When an In atom (neighbours O at 2.08, 2.08, 2.23, 2.40 and 2.47 Å; nearest metal Zn at 2.98 Å; 3.77 Å from the defect) at an O vacancy holding one H (charge 0; as H on metal; the missing O was bonded to 2 Ga and 1 Zn; nearest metals Ga at 1.7 Å, Ga at 1.8 Å, Zn at 3.1 Å, Zn at 3.4 Å and In at 3.8 Å) in a-InGaZnO4 at a low density of 5.24 g/cm³ is calculated with LAK on r2SCAN geometries (remark: a learned potential made the glass; this form is never the stable one in HSE06), the atomic s spin population ρ_s in the PAW sphere is 0.029 electrons, the α minus β p-electron population in the atom's PAW sphere is 0.031 electrons and the l = 2 spin population in the atom's PAW augmentation sphere is 0.009 electrons.